{"compound": "BaSi(PO4)2", "space_group": "C2/m, monoclinic", "system": "Si_i", "method": "r2SCAN with HSE06 band edges", "zero phonon line (hole capture at charge -1) [eV]": 5.65, "relaxation energy (hole capture at charge -1) [eV]": 1.84, "emission peak if radiative (hole capture at charge -1) [eV]": 3.81, "emission width at 300 K (hole capture at charge -1) [eV]": 0.83}
{"compound": "SrCuScS3", "space_group": "Cmcm, orthorhombic", "system": "Fe_Sc", "method": "r2SCAN with HSE06 band edges", "remark": "further charges may be stable", "zero phonon line (electron capture at charge 0) [eV]": 1.02, "relaxation energy (electron capture at charge 0) [eV]": 0.32, "mean phonon energy (electron capture at charge 0) [meV]": 29, "lower bound on the Huang Rhys factor (electron capture at charge 0)": 10.9, "classical barrier to nonradiative capture (electron capture at charge 0) [eV]": 0.39, "emission peak if radiative (electron capture at charge 0) [eV]": 0.71}